{"compound": "triclinic Sn₂Cu₂Y₂Se₅S", "space_group": "P1", "method": "SevenNet-l3i5 (machine-learned potential)", "enthalpy of formation [eV per atom]": -0.98}
{"compound": "MgBe3C8", "space_group": "Immm", "method": "r²SCAN+rVV10", "enthalpy of formation [eV per atom]": 0.68}